First-principles data

When a (112̄0)-oriented surface of NaSn₂As₂ (R3̄m) (8.1-Å-thick slab) is calculated with PBE, the γ_surf is 0.55 J/m^2.
We ran MACE-MPA-0 (machine-learned potential) on the (010) surface of HfTiO4 (P21212) (10.2 Å film) and found that its γ_surf is 1.01 J/m^2.